Compound & Space group & Case & Functional & Remark & Seebeck coefficient at 600 K and a carrier concentration of 1e+18 cm⁻³ [uV/K] & Seebeck coefficient at 600 K and a carrier concentration of 1e+19 cm⁻³ [uV/K] & Seebeck coefficient at 600 K and a carrier concentration of 1e+20 cm⁻³ [uV/K] & Seebeck coefficient at 600 K and a carrier concentration of 1e+21 cm⁻³ [uV/K] \\
\hline
hexagonal Ca$_{2}$Mg$_{2}$CuP$_{3}$ & P6$_{3}$/mmc & electrons in the conduction band & r²SCAN + SOC & The undoped crystal's own electrons and holes change the coefficient by 10 μV/K or more up to 10¹⁹ per cm³ at 900 K, and the second set's often at heavier doping and lower temperature too. Those values hang on the gap, and on giving electrons and holes the same relaxation time. r2SCAN usually makes a gap too narrow. HSE06 gives these bands a gap of 1.15 eV & -593 & -402 & -212 & -86 \\